With HISS, we obtain for an O dopant on a C site next to a N dopant on a C site (O_C–N_C) in 4H-SiC (P63mc) (C h site and C k site, spin polarization 1 μB at q=0, 0 μB at q=-1, metastable atomic arrangement at q=0) (remark: one charge is never the lowest (negative U); it has rearranged away from the named sites; one vibration describes it poorly; from an extrapolated curve; such barriers missed their lab check, and real ones can be far lower) a Marcus barrier for electron capture in charge state 0 of 0.02 eV and a nonradiative hole capture barrier in the Marcus approximation, charge state -1 before capture of 1.22 eV.
Calculations on interstitial O next to interstitial O (O_i–O_i) in beta-Si3N4 (total magnetic moment 0 μB for q = -2 and 1 μB for q = -3, metastable configuration at q = -2) with HISS (remark: a lower electronic state was found; one charge is never the lowest (negative U); the pair isn't bound at some charges; from an extrapolated curve; such barriers missed their lab check, and real ones can be far lower) yield a Marcus barrier for electron capture in charge state -2 of 0.08 eV.
With HSE, we obtain for As on O's site in bixbyite In2O3 (Ia-3) (net spin 0 μB at charge +3 and 1 μB at charge +2, in a metastable form at charge +3) (remark: it has rearranged away from the named sites; a lower electronic state was found; one charge is never the lowest (negative U); one vibration describes it poorly; the host also self-traps holes; from an extrapolated curve; such barriers missed their lab check, and real ones can be far lower) a nonradiative hole capture barrier in the Marcus approximation, charge state +2 before capture of 0.00 eV.
Calculations on substitutional O (O_C) in diamond (C) (total magnetic moment 0 μB for q = 0 and 1 μB for q = -1) with HSE (remark: the spin is unsure; may be a broken-symmetry spin state; other motions may carry the capture; such barriers missed their lab check, and real ones can be far lower) yield a Marcus barrier for electron capture in charge state 0 of 1.87 eV.
Calculations on a Na dopant on a Ga site (Na_Ga) in zincblende GaAs (F-43m) (total magnetic moment 1 μB for q = -1 and 0 μB for q = -2) with HSE (remark: other motions may carry the capture; from an extrapolated curve; such barriers missed their lab check, and real ones can be far lower) yield a Marcus barrier for electron capture in charge state -1 of 0.34 eV.
With DD-r2SCAN, we obtain for Se on O's site in monoclinic ZrO2 (P21/c) (on the O site with 3 Zr neighbours at a mean 2.09 Å, net spin 0 μB at charge +8 and 1 μB at charge +7) (remark: it has rearranged away from the named sites; one charge is never the lowest (negative U); an unsure charge correction; such barriers missed their lab check, and real ones can be far lower) a Marcus barrier for electron capture in charge state +8 of 0.66 eV.
Calculations on W on In's site next to a vacancy of Ga in InGaZnO4 (P2/m) (with its cations ordered, on the In site with 6 O neighbours at a mean 2.19 Å, net spin 2 μB at charge +2 and 1 μB at charge +1) with r²SCAN (remark: one charge would lose its carrier to a band; from an extrapolated curve; such barriers missed their lab check, and real ones can be far lower) yield a Marcus barrier for electron capture in charge state +2 of 1.13 eV and a nonradiative hole capture barrier in the Marcus approximation, charge state +1 before capture of 0.16 eV.
Calculations on a Sr dopant on a Hf site (Sr_Hf) in o-HfO2 (Pca21) (total magnetic moment 0 μB for q = 0 and 1 μB for q = -1) with DD-r2SCAN (remark: a lower electronic state was found; one charge is never the lowest (negative U); from an extrapolated curve; such barriers missed their lab check, and real ones can be far lower) yield a Marcus barrier for electron capture in charge state 0 of 0.30 eV and a nonradiative hole capture barrier in the Marcus approximation, charge state -1 before capture of 0.25 eV.
Calculations on In on Zn's site next to a vacancy of Zn in wurtzite ZnO (P63mc) (net spin 2 μB at charge +1 and 1 μB at charge 0) with DD-r2SCAN (remark: such barriers missed their lab check, and real ones can be far lower) yield a Marcus barrier for electron capture in charge state +1 of 0.65 eV and a nonradiative hole capture barrier in the Marcus approximation, charge state 0 before capture of 0.00 eV.
With DD-r2SCAN, we obtain for a N dopant on an O site (N_O) in zircon-type HfSiO4 (total magnetic moment 2 μB for q = +3 and 1 μB for q = +2, metastable configuration at q = +2) (remark: one charge is never the lowest (negative U); the same atoms are lower as another defect; the spin is unsure; such barriers missed their lab check, and real ones can be far lower) a Marcus barrier for electron capture in charge state +3 of 2.29 eV, a classical activation energy for hole capture at charge +2, from the CC diagram of 0.08 eV and a nonradiative hole capture barrier in the Marcus approximation, charge state +2 before capture of 0.03 eV.
With r²SCAN, we obtain for interstitial C next to substitutional Al (C_i–Al_Si) in Si-I (total magnetic moment 0 μB for q = +1 and 1 μB for q = 0, metastable configuration at q = 0) (remark: it has rearranged away from the named sites; the same atoms are lower as another defect; such barriers missed their lab check, and real ones can be far lower) a Marcus barrier for electron capture in charge state +1 of 1.24 eV, a classical activation energy for hole capture at charge 0, from the CC diagram of 0.59 eV and a nonradiative hole capture barrier in the Marcus approximation, charge state 0 before capture of 0.33 eV.
With r²SCAN, we obtain for interstitial H next to an Y dopant on a Zr site (H_i–Y_Zr) in ordered Hf0.5Zr0.5O2 (Pc) (total magnetic moment 1 μB for q = -1 and 0 μB for q = -2, metastable configuration at q = -1) (remark: one charge is never the lowest (negative U); the host also self-traps holes; such barriers missed their lab check, and real ones can be far lower) a nonradiative hole capture barrier in the Marcus approximation, charge state -2 before capture of 0.01 eV.